Calculated properties

[r²SCAN] orthorhombic YAgS2 (No. 19), lattice parameters set to YAgSe2 values (remark: without LO-TO splitting): top optical phonon = 309 cm-1
[r²SCAN] tetragonal GaVO4 (gallium vanadate) (No. 82): mean electron mass = 2.02 m_e
[M05-2X] trigonal Be5CdTe6 (No. 157): calculated band gap = 5.08 eV
[MACE-MPA-0 (machine-learned potential)] tetragonal Mg2Ga (No. 129): bulk modulus = 37 GPa